Task: estimate the LAK result for Al8CoPtNi2 (space group C2/m) (remark: doubtful: it includes the strain energy of another functional's geometry).
Answer: mixing enthalpy with respect to Cmmm Al4PtNi and Cmmm Al4CoNi 32.81 meV/atom